Computed values

At the DFT (r2SCAN) level, CeRh2Si2 (I4/mmm) shows a net moment of 0.00 μB per atom. At the r²SCAN+rVV10 level, KRbGeSe2S (No. 12) shows a nearest neighbours (Ge–S) of 2.16 Å, a nearest neighbours (Ge–Se) of 2.29 Å, a nearest neighbours (K–S) of 3.12 Å and a nearest neighbours (Rb–S) of 3.34 Å. At the DFT (r2SCAN) level, MnFeZn6 intermetallic (No. 123) shows a states at the Fermi level of 0.35 per eV per atom. According to r²SCAN+rVV10, LiK2AsI6 (No. 148) has a field gradient Vzz (K) of 1.03 ×10²¹ V/m², a field gradient's asymmetry (K) of 0.00, a quadrupole coupling size (K) of 1.50 MHz, a highest NQR line (K) of 0.752 MHz, a field gradient Vzz (Li) of 0.01 ×10²¹ V/m² and a field gradient's asymmetry (Li) of 0.00. At the r²SCAN+U level, vanadium tungsten oxide (VW4O12) (No. 69) shows a states at the Fermi level of 0.069 per eV per atom. At the DFT (r2SCAN) level, sodium manganese indium sulfide (Na3Mn2InS6) (No. 2) shows an electron mass (at 10° from [110]) of 0.99 m_e, an electron mass (at 16° from [1−11]) of 2.8 m_e and an electron mass (at 18° from [1−1−1]) of 20 m_e. At the DFT (r2SCAN) level, sodium iridium cadmium hydride (NaIrCdH6) (No. 216) shows a nearest neighbours (Ir–H) of 1.66 Å, a nearest neighbours (Cd–H) of 2.46 Å and a nearest neighbours (Na–H) of 2.46 Å. At the r²SCAN+rVV10 level, francium gallium chloride (Fr2GaCl5) (No. 107) shows a mean Bader charge (Fr) of 0.89 e, a mean Bader charge (Ga) of 1.66 e and a mean Bader charge (Cl) of -0.69 e. At the DFT (r2SCAN) level, ScCoZn intermetallic (No. 74) shows a net moment of 0.39 μB per atom. According to r²SCAN+rVV10, cesium thulium lutetium sulfide (Cs2TmLuS4) (No. 164) has a mean electron mass of 0.47 electron masses. At the hybrid DFT (HSE06) level, KBrF6 (No. 166) shows a calculated band gap of 5.01 eV. At the hybrid DFT (HSE06) level, zinc ruthenium chloride (ZnRuCl6) (No. 12) shows a calculated least direct gap of 2.12 eV. At the DFT (r2SCAN) level, BiY6P3S2 (No. 12) shows an elastic constant (C11) of 180 GPa, an elastic constant (C12) of 30.4 GPa, an elastic constant (C13) of 36.4 GPa, an elastic constant (C22) of 157 GPa, an elastic constant (C23) of 66.3 GPa and an elastic constant (C33) of 149 GPa. According to DFT (r2SCAN), Pd5CuAu6 intermetallic (No. 65) has a volume of 16.0 Å³ per atom. At the r²SCAN shifted to the HSE06 gap level, KNbS2 (P63/mmc) shows a refractive index at 589 nm (across c) of 4.50 and a refractive index at 589 nm (along c) of 3.14. According to r²SCAN+rVV10, Ag2SbF8 (No. 12) has a density of 5.22 g/cm³.